DD-RSH-CAM run on ordered Ga0.875Al0.125As [F-43m], B_As, an ordered alloy, on the 16e site with 4 Ga neighbours at a mean 2.46 Å (remark: this charge state isn't settled) finished: distance from the B atom to its nearest neighbour, Ga (charge 0) = 2.08 Å, displacement of the B atom from the lattice site (charge 0) = 0.08 Å